{"formula": "F-covered Si(100)-p(2×1) with all dimers doubly occupied (one F per dimer Si)", "case": "Sn atom (bonded to 4 N) of intact adsorbed Sn(NMe2)4, θ = 0.85 nm⁻²", "xc": "r²SCAN+rVV10", "remark": "at best metastable, as a reacted form is lower", "shortest bond length Sn-N [Å]": 2.00, "longest bond length Sn-N [Å]": 2.29, "height above the adsorbate-free surface's top heavy atom [Å]": 2.3}